Compound & Case & Method & Local magnetic moment on the solute atom [μB] & Total magnetization change on defect formation [μB] \\
\hline
hcp Ti & Ni$_\text{Ti}$-V$_\text{Ti}$, lowest-energy state along the hop path & r2SCAN meta-GGA & -0.1 & 0.4 \\